First-principles data

Ga₄AsP₃ (P4̄3m, cubic)
functional: GW (G0W0@PBEsol)
theoretical band gap E_g: 1.76 eV
experiment: GaP0.75As0.25 (alloy, F-43m): band gap = 2.12 eV (300 K, indirect, single-crystal epitaxial film, optical measurement)

ZrTi3S7O (Cm)
functional: revPBE
theoretical band gap E_g: 0.48 eV

beta-Sn3N4 (P63/m)
functional: rev-vdW-DF2
theoretical band gap E_g: 0.28 eV
experiment: Sn3N4 (γ, spinel, Fd-3m): band gap = 1.6 eV (direct, approximate)

Zn2HfSnO6 (R3)
functional: HSE03
theoretical band gap E_g: 4.23 eV